Computed values

We ran rev-vdW-DF2 on a 2-atom Au cluster on bare rutile TiO2(110) (lowest form found, unreacted with the surface) (remark: the same calculation in r2SCAN+rVV10 missed its lab check; depends on the slab's thickness) and found that its E$_{b}$ = [n E$_{adatom}$/slab − E$_{cluster}$/slab − (n − 1) E$_{slab}$]/n is 1.25 eV, its detachment energy of one atom to an isolated adatom is 2.50 eV, its energy per metal atom referenced to the bulk phase of the metal is 1.36 eV and its E$_{bind}$ per atom, free-atom reference (positive = stable) is 2.01 eV. When the band of the symmetric C-H stretch of CH3 bonded to N (mixed with the C-H stretch of CH3 bonded to N; 6 modes per cell) at the reacting site after the step Hf-O-H* + Hf(NMe2)4 → Hf-O-Hf(NMe2)3* + HNMe2 (earlier: HfCl4 binds at O-H and loses Cl as HCl, then H2O replaces the grafted group's Cl with OH, releasing HCl (three times)) on α-cristobalite SiO2(101) with 4.9 single silanols per nm² (1.6 nm² cell) is calculated with rev-vdW-DF2 (remark: such values missed their lab check in r2SCAN+rVV10; the product may have lower forms), the intensity-weighted average harmonic wavenumber is 2858 cm-1. We ran rev-vdW-DF2 on the reaction Al(N(CH3)2)2* + RuF5* → Al(N(CH3)2)2F* + RuF4* on Al/Ru-terminated RuAl(110) (remark: a lower path, on which other bonds change too, may exist) and found that its r(Ru···F) of the scissile bond in the transition structure is 2.01 Å, its Al–F distance in the transition state, forming bond is 2.98 Å, its magnitude of the imaginary vibrational wavenumber at the saddle point, slab kept rigid is 121 cm-1, its q$_{Bader}$(ads) at the TS is -2.16 e and its zero-point energy contribution to the forward activation barrier is 0.08 eV. When gaseous Ga(allyl)2 (name: bis(allyl)gallium) is calculated with binary-encounter-Bethe (BEB) theory on G0W0 levels//ωB97X-D3(BJ) (remark: this method missed its lab check), the maximum total EI cross section is 20.1 Å². When an N atom (in a molecule with no bond to the surface; bonded to 2 C and Si; accepting an H bond from O) of intact adsorbed SiMe3(NMe2) on hydroxylated α-Al2O3(0001), with 15.3 bridging OH per nm² (coverage 0.73 per nm²) is calculated with r²SCAN ΔSCF on r²SCAN+rVV10 geometries (remark: its lab check passed, but had no case like this), the N 1s binding energy (referenced to the vacuum level of the adsorbate-free surface, calibrated to one measured line) is 403.23 eV. When a cluster of 3 Au atoms on bare CoSi$_{2}$(111) ending in Si-Co-Si (lowest heaped or upright form) is calculated with r²SCAN+rVV10, the shortest Au-Au internuclear distance in the cluster is 2.61 Å, the shortest distance to a surface Si atom is 2.49 Å, the q$_{B}$(cluster) is -0.74 e, the Hirshfeld net spin population N↑ − N↓ of the cluster is 0.0 μ_B and the binding energy of the cluster to the surface, relative to the free cluster in the same frozen geometry (positive if bound) is 6.55 eV. When one Ar atom on free-standing monolayer 1H-MoS2 with a vacancy of one Mo and three of its S neighbours (cut from the upper face) (in its well within the opening) is calculated with HSE06-D3(BJ) on r²SCAN+rVV10 geometries (remark: the defect has reconstructed, with an atom moved to another site), the calculated E$_{gap}$(Γ) for a sheet supercell of 77 atoms is 1.44 eV. When an O atom (bonded to 2 In and 1 Zn; to 2 In, 1 Ga and 1 Zn without the defect; 2.52 Å from the defect) at interstitial H (charge +1; as a hydroxyl; nearest metals In at 2.8 Å, Zn at 2.8 Å, In at 2.9 Å, Ga at 3.4 Å and In at 3.7 Å) in amorphous In-Ga-Zn oxide (In:Ga:Zn = 10:1:1) is calculated with LAK on r²SCAN geometries (remark: such values missed their lab check; a learned potential made the glass; includes a lasting rearrangement of the glass), the NQCC C_Q for ¹⁷O is 3.56 MHz. When a C atom (bonded to N and 3 C; one of 2 alike) of intact adsorbed SiH2(NHtBu)2 on bare monoclinic ZrO2(-111) (coverage 0.75 per nm²) is calculated with PBEsol ΔSCF on r²SCAN+rVV10 geometries (remark: its lab check passed, but had no case like this), the C 1s binding energy (referenced to the vacuum level of the adsorbate-free surface, calibrated to one measured line) is 291.11 eV. When an N dangling bond (backed by three Ga) with added F near the interface of Al2O3 on GaN(0001) (1.3 Å into the GaN from interface 2, the N face, (000-1), of GaN against Al2O3) is calculated with HISS (remark: one site in one model; the site was built around H, so may be tight; a lower structure may be missing; not checked against measurements), the binding energy E$_{b}$ referenced to an isolated F atom, positive for a bound state, with the defect charge unchanged at 0 is 2.27 eV and the energy gain upon attaching an isolated fluorine atom with the electron chemical potential at the VBM of GaN is 2.27 eV. When a perovskite BaTiO$_{3}$ supercell of 8 formula units with 2 Ba replaced by Na and 1 O removed (lowest arrangement found, stress-free, space group Pm) is calculated with r²SCAN+rVV10 (remark: not checked against measurements), the average Ba–ligand bond length is 2.812 Å, the shortest Ba–ligand distance is 2.712 Å, the effective coordination number of Ba is 11.3, the greatest distance of any Ba atom from its ideal site is 0.18 Å, the average Na–ligand bond length is 2.719 Å and the shortest Na–ligand distance is 2.563 Å. When a Re-on-Al substitution in MgAl$_{2}$O$_{4}$ spinel (space group Fd$\bar{3}$m) is calculated with G0W0 from r²SCAN + r²SCAN relaxation energies (remark: spin-orbit coupling matters here, and is left out; less sure for a partly filled d or f shell; a charge may not be stable; an unsure finite-size correction; the carriers may be the host's own; the host's gap may be too narrow; a doubtful quasiparticle; not converged with the cell's size; not checked against measurements), the transition level (4+/3+) above E$_{v}$ is 0.55 eV. When an N-atom adlayer on NbSi$_{2}$(10$\bar{1}$2) (Si-terminated) (9.8 N atoms/nm²) is calculated with RPBE on rescaled rev-vdW-DF2 geometries (remark: the same calculation in rev-vdW-DF2 missed its lab check on pure metals; the layer reconstructs the surface, and other reconstructions may be lower), the integral adsorption energy per N atom relative to gaseous NH$_{3}$ − 3/2 H$_{2}$, negative if exothermic is 0.42 eV. We ran r²SCAN+rVV10 on the reaction Ge-Ge + NH3 → Ge-NH2 + H-Ge of one molecule with one Ge-Ge bond in amorphous GeSe (at one 2.47 Å bond picked as typical, with the attacked Ge bonded to 2 Se and 2 Ge, and the leaving Ge to 2 Se and 2 Ge at angles of 91°, 102° and 151° to the bond) (remark: this method missed its lab check on reaction energies; a learned potential made the glass) and found that its energy of the product minus that of the free molecule plus the empty glass is 1.75 eV. When a Ru-on-Al substitution in Al1 N1 (charge -1, spin 1, about C3v symmetry, nucleus: Ru with 4 N at 2.11 to 2.13 Å, part of the defect and with the most spin) is calculated with PBEsol on HSE06 geometries (remark: transition-metal guests' couplings missed their lab check; the ground state is unsure; the orbital term is left out, and may be large), the ¹⁰¹Ru isotropic hyperfine constant is 30.4 MHz and the ¹⁰¹Ru anisotropic hyperfine constant b (A∥ = a + 2b) is 27.8 MHz. We ran HISS on Fe on Y's site in cubic Y2O3 (space group Ia-3) (on the Y site with 6 O neighbours at a mean 2.28 Å, net spin 4 μB at charge -1 and 3 μB at charge -2, in a metastable form at charge -1) (remark: the host also self-traps holes; such values missed their lab check) and found that its E$_{em}$^vert (h⁺ capture, initial q = -2) is 4.51 eV.